DFT results

* La2PtCu3Ga4 (P-4m2): r2SCAN occupation n_5d per La atom 2.2, mean energy of the filled lanthanum 5d states measured from the Fermi level -2.44 eV, occupation n_4f per La atom 0.2, mean energy of the filled lanthanum 4f states measured from the Fermi level -1.82 eV, occupation n_5d per Pt atom 8.9, mean energy of the filled platinum 5d states measured from the Fermi level -3.51 eV
* Zr4CoAg (P4/mmm): r2SCAN occupation n_4d per Zr atom 3.1, mean energy of the filled zirconium 4d states measured from the Fermi level -1.51 eV, occupation n_3d per Co atom 7.8, mean energy of the filled cobalt 3d states measured from the Fermi level -2.28 eV, occupation n_4d per Ag atom 9.7, mean energy of the filled silver 4d states measured from the Fermi level -5.33 eV
* Y3P2Se (P-3m1): r2SCAN occupation n_4d per Y atom 2.0, occupation n_3p per P atom 4.0, mean energy of the filled phosphorus 3p states measured from the Fermi level -3.21 eV, occupation n_4p per Se atom 4.7, mean energy of the filled selenium 4p states measured from the Fermi level -4.67 eV
* BaFe3Ge2 (P63/mmc): r2SCAN occupation n_4p per Ge atom 3.5, mean energy of the filled germanium 4p states measured from the Fermi level -2.99 eV
* CuAuTeSe3 (P21/m): r2SCAN occupation n_3d per Cu atom 9.7, mean energy of the filled copper 3d states measured from the Fermi level -2.37 eV, occupation n_5d per Au atom 9.5, mean energy of the filled gold 5d states measured from the Fermi level -4.89 eV, occupation n_5s per Te atom 1.9, mean energy of the filled tellurium 5s states measured from the Fermi level -11.38 eV
* Zr6ZnSn2 (P-62m): r2SCAN occupation n_5p per Sn atom 3.1, mean energy of the filled tin 5p states measured from the Fermi level -2.41 eV
* Y3Pd2AuIn3 (P-62m): r2SCAN occupation n_5s per In atom 1.2, mean energy of the filled indium 5s states measured from the Fermi level -5.79 eV, occupation n_5p per In atom 2.4, mean energy of the filled indium 5p states measured from the Fermi level -2.39 eV
* C10H8Cl2O4 (P-1): r²SCAN+rVV10 occupation n_3p per Cl atom 5.0, VBM-referenced center of mass of the occupied Cl 3p partial DOS -2.89 eV
* La4Co3O10 (Fmm2): r²SCAN+U occupation n_2p per O atom 4.9, mean energy of the filled oxygen 2p states measured from the Fermi level -3.62 eV
* C16H20N2OS (P-1): r²SCAN+rVV10 occupation n_2p per C atom 2.8, VBM-referenced center of mass of the occupied C 2p partial DOS -4.59 eV, occupation n_1s per H atom 0.7, VBM-referenced center of mass of the occupied H 1s partial DOS -4.91 eV, occupation n_2p per O atom 4.7, VBM-referenced center of mass of the occupied O 2p partial DOS -3.21 eV
* beta-GaAlO3: r2SCAN occupation n_2p per O atom 5.1, VBM-referenced center of mass of the occupied O 2p partial DOS -2.75 eV
* KAc(CN2)2 (I422): r2SCAN occupation n_3p per K atom 5.9, VBM-referenced center of mass of the occupied K 3p partial DOS -12.13 eV, occupation n_6d per Ac atom 1.1, VBM-referenced center of mass of the occupied Ac 6d partial DOS -3.18 eV, occupation n_5f per Ac atom 0.4, VBM-referenced center of mass of the occupied Ac 5f partial DOS -2.75 eV